crystal & symmetry & system & functional & remark & result \\
\hline
FeCo4Pd3 & Pm & - & BEEF-vdW & - & density of states within about 0.4 eV of the Fermi level 1.041 states/eV per atom; spin polarisation near the Fermi level -72.90 %; largest spin moment on one atom 2.919 μB \\
titanium tantalum niobium carbide Ti$_{2}$TaNbC$_{4}$ & P4mm & substitutional hafnium on the titanium site (Hf$_{\mathrm{Ti}}$) (site 1 of 2), 1 in every 8 substituted & DFT-PBEsol & - & density of states within about 0.4 eV of the Fermi level 0.284 states/eV per atom \\
Y-Ir-Ag-In compound Y$_{3}$Ir$_{2}$AgIn$_{3}$ & P31m & - & r²SCAN+rVV10 & - & density of states within about 0.4 eV of the Fermi level 0.577 states/eV per atom \\
calcium magnesium hafnium nitride Ca$_{2}$MgHf$_{9}$N$_{3}$ & P$\bar{3}$m1 & - & DFT-r2SCAN & - & density of states within about 0.4 eV of the Fermi level 0.669 states/eV per atom; energy of mixing from MgHf3N and CaHf3N in the Pm-3m structure 15.07 meV/atom \\
iron aluminum silicide FeAlSi & I4mm & neutral iron-on-silicon antisite defect (Fe$_{\mathrm{Si}}$), 27 atoms/cell & DFT-HSE06 & - & density of states within about 0.4 eV of the Fermi level 0.120 states/eV per atom; spin polarisation near the Fermi level 70.79 %; net spin moment of the cell 13 μB; largest spin moment on one atom 3.119 μB \\
NaCl-type indium phosphide & - & substitutional scandium on the indium site (Sc$_{\mathrm{In}}$), 1 in every 16 substituted & DFT-PBEsol & - & density of states within about 0.4 eV of the Fermi level 0.482 states/eV per atom \\
L12 FePd$_{3}$ & Pm$\bar{3}$m & substitutional nickel on the iron site (Ni$_{\mathrm{Fe}}$), x_Ni = 12.5% & DFT-HSE06 & - & density of states within about 0.4 eV of the Fermi level 0.453 states/eV per atom; spin polarisation near the Fermi level -39.39 %; net spin moment of the cell 34.69 μB; largest spin moment on one atom 3.839 μB \\
scandium titanium ruthenium boride ScTiRu$_{6}$B & F$\bar{4}$3m & - & DFT-HSE06 & - & density of states within about 0.4 eV of the Fermi level 0.807 states/eV per atom \\
MgYZn4 & P6/mmm & Al substituting for Mg, 1 in 6 & vdW-DF & - & density of states within about 0.4 eV of the Fermi level 0.457 states/eV per atom \\
titanium platinum germanide Ti$_{2}$Pt$_{9}$Ge & P4/mmm & neutral platinum-site vacancy (V$_{\mathrm{Pt}}$) (site 3 of 4), 24 atoms/cell & rev-vdW-DF2 & doubtful: the average over energy may be far from the value at the Fermi level itself, and can even change the other way & density of states within about 0.4 eV of the Fermi level 0.509 states/eV per atom \\
IrPdNi2Si2 & P4mm, No. 99 & Bi_Si defect (next to 1 Ir, 4 Ni and 4 Pd), substitution level 1/8 & vdW-DF2 & - & density of states within about 0.4 eV of the Fermi level 0.361 states/eV per atom \\
calcium silver tin germanide CaAg$_{2}$SnGe & Cmcm & - & DFT-PBEsol & - & density of states within about 0.4 eV of the Fermi level 0.337 states/eV per atom; energy of mixing from CaAg2Ge2 and CaAg2Sn2 in the I4/mmm structure 8.779 meV/atom \\